First-principles data

Compound; Space group; Functional; Result
Pt₅Ge₂; No. 15; r2SCAN; "volumetric mass density 16.40 g/cm3; energy above the convex hull of competing phases 3 meV per atom; cohesive energy of the solid 5.53 eV per atom; DOS(E_F) 0.47 per eV per atom"
Mg₄NiO₅; No. 166; r2SCAN+U; "highest magnetic moment on any atom 1.68 μB; magnetization 0.00 T; magnetic energy difference ΔE = E_other − E_FM (lowest-energy other order) -55 meV per magnetic atom"